Computed values

DFT-PBEsol predicts that a (110)-oriented GaZnIr2 surface (#123) (12.7 Å film) has a surface energy σ of 2.08 J m-2.
DFT-HSE06 predicts that a (010)-oriented monoclinic ScSr2SbO6 surface (11.4 Å film) has a surface energy σ of 1.39 J m-2.
r²SCAN+D3(BJ)-ATM gives a (10-10)-oriented Ga3PdPt2Mg3 surface (#189) (18.1 Å film) (remark: doubtful: it includes the strain energy of another functional's geometry) a surface energy σ of 1.46 J m-2.
MS2 gives a (100)-oriented Sn2BaRb2Se4 surface (#12) (8.1 Å film) (remark: doubtful: it includes the strain energy of another functional's geometry) a surface energy σ of 0.20 J m-2.
DFT (LDA) predicts that a (001)-oriented AgPtSc surface (#129) (8.7 Å film) (remark: doubtful: it includes the strain energy of another functional's geometry) has a surface energy σ of 1.74 J m-2.
r²SCAN+rVV10 gives a (001)-oriented NiPt3Ta surface (#15) (8.9 Å film) a surface energy σ of 2.50 J m-2.
DFT-r2SCAN predicts that a (110)-oriented Ni2Ta3 surface (#139) (6.7 Å film) has a surface energy σ of 2.64 J m-2.
DFT-PBEsol gives a (100)-oriented RhIrLaSb2 surface (#129) (9.1 Å film) a surface energy σ of 1.01 J m-2.
N12 gives a (010)-oriented CdGePAs surface (#9) (16.5 Å film) (remark: doubtful: it includes the strain energy of another functional's geometry) a surface energy σ of 0.53 J m-2.
r²SCAN+SOC gives a (100)-oriented Mo2WTa3 surface (#65) (9.2 Å film) a surface energy σ of 2.78 J m-2.
HSEsol gives a (010)-oriented Al2La8Ge surface (#12) (7.8 Å film) (remark: doubtful: it includes the strain energy of another functional's geometry) a surface energy σ of 0.91 J m-2.
r²SCAN+SOC predicts that a (001)-oriented BiPdMg4 surface (#15) (10.5 Å film) (remark: doubtful: it includes the strain energy of another functional's geometry) has a surface energy σ of 0.78 J m-2.